DFT results

Crystal	Case	Method	Remark	Result
4H-SiC	K interstitial defect (K_i)	DD-RSH-CAM	-	nearest-neighbour K–C distance, charge state +1 2.18 Å
gas-phase dissociation SiMe3(OH) → SiMe3 + OH	-	ωB97M-V//ωB97X-D3(BJ)	not checked against measurements	bond dissociation energy at 0 K 5.65 eV